When ScCsGeS4 in P2_1/m is calculated with r2SCAN+rVV10, the me* is 1.20 m_e.
When MnCuO3 in P-1 is calculated with r2SCAN+U, the me* is 1.10 m_e.
We ran r2SCAN+U on TiMn7Ca5Sr3O24 in Cm and found that its me* is 0.51 m_e.
When C14H10O2N2Br2 in P-1 is calculated with r2SCAN+rVV10, the me* is 1.70 m_e.